RPBE on PBEsol geometries predicts that Fe on Cu's site at the 1/2⟨110⟩ 60° dislocation in Cu in Fm-3m (Burgers vector 1/2⟨110⟩, line along ⟨110⟩, glide plane (111), one defect per 7.6 Å of line) (remark: the same calculation in r2SCAN missed its lab check; only the best place tried, as it's hardly bound or is repelled) has a binding energy to the dislocation (positive if they attract) of 0.02 eV.
r2SCAN meta-GGA predicts that interstitial Mg at the perfect basal screw dislocation in GaN in P63mc (Burgers vector 1/3⟨11-20⟩, line along ⟨11-20⟩, core structure: shuffle set, in the middle of a six-membered ring, one defect per 12.7 Å of line) (remark: this method missed its lab check in Si) has a binding energy to the dislocation (positive if they attract, Fermi level 0.16 eV above the valence band) of 1.37 eV and a binding energy to the dislocation (positive if they attract, Fermi level 2.15 eV above the valence band) of 3.72 eV.
HSE06 on r²SCAN geometries predicts that Fe on Ga's site at the Ga core of the 90° Shockley partial in GaAs in F-43m (Burgers vector 1/6⟨112⟩, line along ⟨110⟩, glide plane (111), core structure: glide set, with the double-period reconstruction, one defect per 16.0 Å of line) (remark: the same calculation in r2SCAN missed its lab check in Si; includes the potential of a charged line, which depends on the cell) has a binding energy to the dislocation (positive if they attract, Fermi level 0.45 eV above the valence band) of 0.54 eV and a binding energy to the dislocation (positive if they attract, Fermi level 1.19 eV above the valence band) of 0.12 eV.
dielectric-dependent r²SCAN hybrid on r²SCAN geometries gives As on Si's site at the C core of the basal 90° Shockley partial in silicon carbide in P63mc (4H polytype, Burgers vector 1/3⟨1-100⟩, line along ⟨11-20⟩, glide plane (0001), core structure: glide set, with the double-period reconstruction, one defect per 12.3 Å of line) (remark: the same calculation in r2SCAN missed its lab check in Si) a binding energy to the dislocation (positive if they attract, charge +1) of 0.28 eV.
r²SCAN on PBEsol geometries predicts that Au on Mo's site at the 1/2⟨111⟩ screw dislocation in molybdenum in Im-3m (b = 1/2⟨111⟩, line direction ⟨111⟩, defect spacing of 8.1 Å along the line) (remark: this method missed its lab check in other metals) has a binding energy to the dislocation (positive if they attract) of 1.07 eV.
r2SCAN meta-GGA predicts that In on Si's site at the perfect screw dislocation in silicon in Fd-3m (Burgers vector 1/2⟨110⟩, line along ⟨110⟩, core structure: glide set, reconstructed with a double period, one defect per 15.4 Å of line) (remark: this method missed its lab check) has a binding energy to the dislocation (positive if they attract, Fermi level 0.21 eV above the valence band) of 0.59 eV and a binding energy to the dislocation (positive if they attract, Fermi level 0.57 eV above the valence band) of 0.54 eV.
r²SCAN on PBEsol geometries gives Bi on Ta's site at the 1/2⟨111⟩ edge dislocation in tantalum in Im-3m (1/2⟨111⟩(110) slip system, dislocation line along ⟨112⟩, one defect every 8.0 Å along the dislocation) (remark: this method missed its lab check) a binding energy to the dislocation (positive if they attract) of 0.37 eV.
RPBE on PBEsol geometries predicts that Ir on Rh's site at the 1/2⟨110⟩ 60° dislocation in rhodium in Fm-3m (1/2⟨110⟩(111) slip system, dislocation line along ⟨110⟩, one defect every 8.0 Å along the dislocation) (remark: the same calculation in r2SCAN missed its lab check in other metals) has a binding energy to the dislocation (positive if they attract) of 0.01 eV.
DFT (PBEsol) predicts that Fe on Al's site at the 1/2⟨110⟩ edge dislocation in aluminum in Fm-3m (1/2⟨110⟩(111) slip system, dislocation line along ⟨112⟩, one defect every 9.8 Å along the dislocation) (remark: the same calculation in r2SCAN missed its lab check) has a binding energy to the dislocation (positive if they attract) of 0.35 eV.
RPBE on PBEsol geometries predicts that Ti on W's site at the 1/2⟨111⟩ edge dislocation in W in Im-3m (Burgers vector 1/2⟨111⟩, line along ⟨112⟩, glide plane (110), one defect per 7.7 Å of line) (remark: the same calculation in r2SCAN missed its lab check) has a binding energy to the dislocation (positive if they attract) of 0.29 eV.
dielectric-dependent r²SCAN hybrid on r²SCAN geometries gives Mg on Cd's site at the Cd core of the 30° Shockley partial in cadmium telluride in F-43m (Burgers vector 1/6⟨112⟩, line along ⟨110⟩, glide plane (111), core structure: glide set, unreconstructed, one defect per 18.5 Å of line) (remark: the same calculation in r2SCAN missed its lab check in Si; only the best place tried, as it's hardly bound or is repelled) a binding energy to the dislocation (positive if they attract, charge 0) of 0.01 eV.
r²SCAN on PBEsol geometries predicts that interstitial N at the 1/2⟨110⟩ 60° dislocation in Ir in Fm-3m (Burgers vector 1/2⟨110⟩, line along ⟨110⟩, glide plane (111), one defect per 8.1 Å of line) (remark: this method missed its lab check in other metals) has a binding energy to the dislocation (positive if they attract) of 1.72 eV.
r2SCAN meta-GGA predicts that interstitial Cu at the 90° Shockley partial in germanium in Fd-3m (Burgers vector 1/6⟨112⟩, line along ⟨110⟩, glide plane (111), core structure: glide set, with the double-period reconstruction, one defect per 16.1 Å of line) (remark: this method missed its lab check in Si) has a binding energy to the dislocation (positive if they attract, Fermi level 0.02 eV above the valence band) of 0.46 eV and a binding energy to the dislocation (positive if they attract, Fermi level 0.24 eV above the valence band) of 0.63 eV.